Calculated properties

Formula  Space group  Functional  Volume-normalised absorption cross-section of a small spherical particle in water over 400–700 nm [μm²/μm³]  Volume-normalised absorption cross-section of a small spherical particle in water over 700–1350 nm [μm²/μm³]
Y4PTeSe2  P2/m  r2SCAN+rVV10  24  12
TaHfSc₂C₄  P2/m, monoclinic  DFT-r2SCAN  21  8.2
Ni₄Ti₃Sc  R-3m, rhombohedral  DFT-r2SCAN  13  6.1
Rh₂Zr₃Hf  P4mm, tetragonal  DFT-r2SCAN  13  4.8
Sn₂NiNb₆  P-62m, hexagonal  DFT-r2SCAN  12  3.9
ZnNiCaSr  R3m, rhombohedral  r2SCAN+rVV10  34  8.5
FeMo₂  I4/mcm, tetragonal  DFT-r2SCAN  7.8  3.1
RuSnSe  P2₁/c, monoclinic  DFT-r2SCAN  9.7  6.9
ZnRh₄Nb₅  P4/mmm, tetragonal  DFT-r2SCAN  10  4.7
AlInNi₂  P6₃/mmc, hexagonal  DFT-r2SCAN  18  9.7
Ag₄Sc  I4/m, tetragonal  DFT-r2SCAN  17  3.7
PdPtSb  P4/nmm  DFT-r2SCAN  19  5.5